cubic AlNi2Mg (space group Fm-3m), (110) face, 6.2 Å film / BLYP / work function φ 4.0 eV
Ru2TiGe, slab cut parallel to the (110) plane, about 8 Å thick, with Pb for the outermost Ge / MS-PBEl / work function φ 4.0 eV